{"formula": "wurtzite gallium mononitride", "sg": "No. 186", "case": "Ga self-interstitial neighboring an In-for-Ga substitution, in its lowest form at each charge", "xc": "DFT-r2SCAN", "remark": "not checked against measurements", "min eig(P_ij), elastic dipole tensor, q = +1, E_F − E_VBM = 0 (positive for expansion) [eV]": 23.2, "intermediate principal value of the elastic dipole tensor (positive = expansive) for charge state +1, Fermi level at the VBM [eV]": 30.8, "largest principal value of the elastic dipole tensor in charge state +1 with the Fermi level at the VBM (positive for lattice expansion) [eV]": 45.9}
{"formula": "TiN/o-Hf0.5Zr0.5O2/TiN stack in short circuit ((001)-oriented Pca2_1 film, Ti-terminated (111) electrodes)", "case": "8 cation planes thick, ordered alloy, rock-salt TiN strained to fit the film, abrupt single-domain model, polarization counted from cubic fluorite, with 1/2 O removed and 1/2 N added for each outermost cation at its top interface", "xc": "TASK on r2SCAN+rVV10 geometries", "remark": "not checked against measurements; such voltages were far off in lab checks, mostly with the wrong sign", "built-in potential V_bi (n-type Schottky barrier at the top electrode minus that at the bottom, at D = 0) [V]": 0.20}
{"formula": "orthorhombic Hf0.5Zr0.5O2(100) film on an amorphous Al2O3 substrate", "case": "Al atom (bonded to 5 O at 1.79 to 1.86 Å; 2.4 Å from the defect's centre; 0.8 Å into the amorphous Al2O3 from the interface) at an O vacancy (charge +2; at the interface) in a stack", "xc": "r2SCAN ΔSCF on HSE06 geometries", "remark": "atoms' shifts narrowly missed their lab check; one small model of the interface; the alloy is an ordered stand-in; the frozen core made Al's shifts 12% off in test molecules", "defect-induced shift in the Al 2p binding energy of the same atom [eV]": 0.60}
{"formula": "SiC", "sg": "F-43m", "case": "Ga on Si's site at the perfect screw dislocation, Burgers vector 1/2⟨110⟩, line along ⟨110⟩, core structure: glide set, reconstructed with a double period, one defect per 12.3 Å of line", "xc": "dielectric-dependent r2SCAN hybrid on r2SCAN geometries", "remark": "the same calculation in r2SCAN missed its lab check in Si", "defect–dislocation interaction energy at defect charge q = -1, with attraction counted as positive [eV]": 0.58}
{"formula": "amorphous indium gallium zinc oxide with an atomic ratio of In:Ga:Zn = 2:3:1", "case": "O atom (bonded to 2 In and 1 Ga; 3.34 Å from the defect) at interstitial H (charge -1; as H on metal; nearest metals Zn at 1.6 Å, Zn at 1.8 Å, In at 2.6 Å, Ga at 3.1 Å and Ga at 3.4 Å)", "xc": "DFT-r2SCAN", "remark": "not checked against measurements; a learned potential made the glass; usually not the lowest form at this charge; includes a lasting rearrangement of the glass; without the cell's charged background, about 0.2 eV higher per unit of positive charge; with the core hole its sign may differ", "initial-state ΔBE(O 1s) vs. the O mean in the defect-free film [eV]": -0.23, "O 1s binding energy shift without final-state effects, relative to the same atom in the absence of the defect [eV]": 0.16}
{"formula": "hydroxylated monoclinic HfO2(001) surface bearing 7.6 bridging OH per nm²", "case": "reaction O-H* + O-AlMe(OiPr)* → (O)2Al(OiPr)* + CH4 (later ligand exchange; following O-H* + AlMe2(OiPr) → O-AlMe(OiPr)* + CH4; the grafted Al is bonded to two O and one OH of the surface), 1.06 nm² cell", "xc": "r2SCAN+rVV10", "TS bond length of the new H-C bond [angstrom]": 1.37, "TS bond length of the scissile O-H bond [angstrom]": 1.25, "TS bond length of the scissile Al-C bond [angstrom]": 2.14, "lower limit on ν_i of the TS imaginary mode [cm⁻¹]": 1150}
{"formula": "amorphous In-Ga mixed oxide with a molar In-to-Ga ratio of 3:1", "case": "O atom (bonded to 2 In and 1 Ga; to 4 In without the defect; 2.30 Å from the defect) at an O vacancy with one H 2.3 Å away (charge -1; as H on metal; the missing O was bonded to 4 In; the metals nearest to the vacant site are Ga at 1.6 Å, In at 2.2 Å, In at 2.3 Å, In at 2.6 Å and In at 3.7 Å)", "xc": "DFT-r2SCAN", "remark": "such values missed their lab check; a learned potential made the glass; it may ionize in a larger cell; metals trap two of the electrons, and in HSE06 such forms are almost never as stable as charge +1", "¹⁷O QCC (C_Q) [MHz]": 3.06, "electric field gradient asymmetry parameter": 0.29}
{"formula": "(OH + H)/Ge(100)-(2×1) (one pair per dimer, all OH on one side of the row)", "case": "C atom (in CH3; bonded to 3 H, and to Ge of the surface) of reacted InMe3 (split into C2H6In (on O) and CH3 (on Ge)), coverage 0.78 per nm²", "xc": "HSE06 ΔSCF on r2SCAN+rVV10 geometries", "remark": "not checked against measurements; other products may be lower", "C 1s core-electron binding energy shift (ΔCEBE) from C attached to 3 H and one In in gaseous Me3In [eV]": -0.50}